crystal; space group; functional; Ag 4d orbital occupancy per atom; occupied Ag 4d band center relative to the Fermi level [eV]; Sn 5s orbital occupancy per atom; occupied Sn 5s band center relative to the Fermi level [eV]; Sn 5p orbital occupancy per atom; occupied Sn 5p band center relative to the Fermi level [eV]
orthorhombic intermetallic Mg6AgSn5; Cmmm; r2SCAN; 9.9; -5.33; 1.8; -7.25; 3.5; -2.99